{"formula": "Ni3Fe5AlCr3O15N", "sg": "Cm, #8", "xc": "r²SCANh", "band gap by r2SCANh [eV]": 2.17, "excess of the least direct gap over the band gap by r2SCANh [eV]": 0.10}
{"formula": "FeSc2AlO6", "sg": "P-6m2, #187", "xc": "r²SCAN+U", "density [g/cm³]": 4.12, "energy above competing phases [meV/atom]": 33}
{"formula": "Hg2AuInTe4", "sg": "I-42m, #121", "xc": "r²SCAN+rVV10", "magnetic moment [μB/atom]": 0.00}
{"formula": "Y4B", "sg": "P21/m, #11", "xc": "r²SCAN", "formation energy [eV/atom]": -0.16}
{"formula": "ordered Sc0.5Ga0.5N", "sg": "P63mc, #186", "xc": "r²SCAN", "volume [Å³/atom]": 11.7}
{"formula": "Ruddlesden-Popper distrontium stannate", "sg": "I4/mmm, #139", "xc": "r²SCAN", "magnetic moment [μB/atom]": 0.00}
{"formula": "Hf2Ta4Co6Si", "sg": "R-3m, #166", "xc": "r²SCAN", "formation energy [eV/atom]": -0.32}
{"formula": "CoPdSb", "sg": "P4/nmm, #129", "xc": "r²SCAN", "density [g/cm³]": 9.95, "energy above competing phases [meV/atom]": 183, "cohesive energy [eV/atom]": 3.89, "states at Fermi level [per eV per atom]": 0.23}
{"formula": "FeCo2", "sg": "P-3m1, #164", "xc": "r²SCAN", "formation energy [eV/atom]": -0.10}
{"formula": "Tb2Zn3Ge5", "sg": "Pm, #6", "xc": "r²SCAN", "volume [Å³/atom]": 20.4}
{"formula": "Mn4Ni3Al", "sg": "Imm2, #44", "xc": "r²SCAN", "bulk modulus [GPa]": 136}
{"formula": "NiCoO3", "sg": "R3", "xc": "r²SCAN+U", "formation energy [eV/atom]": -1.06}